First-principles data

Ca₃Pd₂Sn₃(010) surface in C2/m, 4.6-Å-thick slab; hybrid DFT (HSE06) (remark: doubtful); density of states within about 0.2 eV of the Fermi energy: 0.330 states/eV per atom
IrRhIn₂(110) surface in Fm3̄m, 6.8-Å-thick slab; DFT (r2SCAN); average nearest-neighbour interatomic distance: 2.729 Å; height difference between the highest and lowest nuclei in the film: 4.833 Å; minimum distance between any two atoms: 2.666 Å